According to PBE0-D3(BJ)//ωB97X-D3(BJ), the gas-phase dissociation Si(OEt)2 → Si(OEt) + OEt (remark: not checked against measurements; a structure keeps a stray imaginary mode) has a ΔE_diss(0 K) of 4.50 eV. At the r2SCAN-D4//ωB97X-D3(BJ) level, the gas-phase dissociation ZnMe2(thf) → ZnMe(thf) + CH3 (thf: tetrahydrofuran) (remark: not checked against measurements) shows a ΔE_diss(0 K) of 2.97 eV. At the CCSD(T)//ωB97X-D3(BJ) level, the gas-phase dissociation IrO2F2 → IrOF2 + O (remark: not checked against measurements; some of this molecule's thresholds have a large triples correction) shows a ΔE_diss(0 K) of 3.18 eV. According to r2SCAN-D4//ωB97X-D3(BJ), the gas-phase dissociation ZnMe(SiMe3) → ZnMe + SiMe3 (remark: not checked against measurements) has a ΔE_diss(0 K) of 2.72 eV. According to CCSD(T)//ωB97X-D3(BJ), the gas-phase dissociation ScH(vinyl)2 → Sc(vinyl)2 + H (remark: not checked against measurements) has a ΔE_diss(0 K) of 3.31 eV. At the ωB97M-V//ωB97X-D3(BJ) level, the MgCl + I channel of gas-phase MgClI dissociation (remark: not checked against measurements) shows a ΔE_diss(0 K) of 3.38 eV. According to r2SCAN-D4//ωB97X-D3(BJ), the gas-phase dissociation IrCp(SMe2) → Ir(SMe2) + Cp (remark: not checked against measurements; a ground state's spin is unsure) has a ΔE_diss(0 K) of 3.47 eV. At the CCSD(T)//ωB97X-D3(BJ) level, gas-phase SnO(OH) fragmentation yielding SnO and OH (remark: not checked against measurements) shows a ΔE_diss(0 K) of 1.74 eV. At the PBE0-D3(BJ)//ωB97X-D3(BJ) level, the gas-phase dissociation Rh(OMe)2 → Rh(OMe) + OCH3 (remark: not checked against measurements) shows a ΔE_diss(0 K) of 2.98 eV. At the PBE0-D3(BJ)//ωB97X-D3(BJ) level, the gas-phase dissociation SiH(NiPr2) → SiH + NiPr2 (remark: not checked against measurements) shows a ΔE_diss(0 K) of 3.89 eV. According to B2GP-PLYP-D3(BJ)//ωB97X-D3(BJ), the gas-phase dissociation AlCl(OH)2 → Al(OH)2 + Cl (remark: not checked against measurements) has a ΔE_diss(0 K) of 5.05 eV. At the r2SCAN-D4//ωB97X-D3(BJ) level, the gas-phase dissociation Cu(OH)(dmap) → Cu(dmap) + OH (dmap: 1-dimethylamino-2-propoxo) (remark: not checked against measurements) shows a ΔE_diss(0 K) of 3.64 eV. According to ωB97M-V//ωB97X-D3(BJ), the gas-phase dissociation NbCl4(NHMe) → NbCl3(NHMe) + Cl (remark: not checked against measurements) has a ΔE_diss(0 K) of 2.92 eV. At the PBE0-D3(BJ)//ωB97X-D3(BJ) level, the IrClBr₂ + Br channel of gas-phase IrClBr₃ dissociation (remark: not checked against measurements; a ground state's spin is unsure) shows a ΔE_diss(0 K) of 1.85 eV. According to B2GP-PLYP-D3(BJ)//ωB97X-D3(BJ), the gas-phase dissociation Mo(NtBu)Cl → MoCl + NtBu (remark: not checked against measurements) has a ΔE_diss(0 K) of 4.94 eV. According to PBE0-D3(BJ)//ωB97X-D3(BJ), gas-phase SeH(SH) fragmentation yielding SeH and SH (remark: not checked against measurements) has a ΔE_diss(0 K) of 2.40 eV.